DFT results

Q: What does hybrid DFT (HSE06) give for LiLaO2 (P21/c)?
A: The computed E<sub>g</sub>^dir is 5.51 eV, the ρ is 5.68 g/cm3 and the ΔE vs. competing phases is 25 meV per atom.